1. tetragonal TlBa₈InSb₆O₂₄ (space group I-4m2): r2SCAN+rVV10 formation energy -2.32 eV per atom
2. cubic Ba₂TaNbO₆ (space group Fm-3m): r2SCAN+rVV10 net transport spin polarization along the majority-spin direction 0.00 %, square root of the Fermi-surface average of v_F² 6.98 10⁵ m/s, smallest unscreened plasma frequency for any polarisation direction 4.76 eV, resistivity × mean free path (ρλ) 15.1 10⁻¹⁶ Ω m², resistivity × electron MFP, best axis 15.1 10⁻¹⁶ Ω m², (ρλ)_max (worst axis) 15.1 10⁻¹⁶ Ω m²
3. orthorhombic Ti₃SeS₅ (space group Pmn2₁): a fit to the RPA's screening (on r2SCAN's bands) inverse screening length 1.29 Å⁻¹
4. hexagonal Hf₃Ti₂TaN₆ (space group P-6m2): anisotropic Eliashberg theory in r2SCAN anisotropic Migdal–Eliashberg critical temperature Tc calculated with r²SCAN 14.1 K
5. Sr2OBr2 (space group Ibam): r2SCAN meta-GGA shear modulus G 12 GPa, modulus of elasticity 32 GPa
6. tetragonal TiNbCu (space group P4/nmm), spin-orbit: if heavy: linear response in r2SCAN EPC constant λ 0.67
7. TaV3O6 (space group R3), double counting: following, bands: r2scan, kelvin: 600, wavelength: 633: r2SCAN+DMFT at 600 K with no U on the anions, paramagnetic, at long wavelengths (remark: with a gap that is probably too wide) static electronic refractive index (DFT+DMFT) 2.58
8. rhombohedral PtSnS₄ (space group R-3m): r2SCAN+rVV10 atomic volume 21.3 Å³ per atom
9. SbO2 (space group Pbcn): r2SCAN+rVV10, from the Fermi surface average plasma frequency 2.76 eV
10. orthorhombic SO₂Cl₂ (space group Fdd2): HSE06 hybrid DFT calculated band gap 5.24 eV
11. rhombohedral GePH (space group R3m), (0001) surface plane: r2SCAN+rVV10 specific surface energy 0.16 J m⁻²
12. rhombohedral Mg₃Bi₂Sb₂ (space group R-3m): optB86b-vdW net magnetic moment μ 0.00 μ_B/atom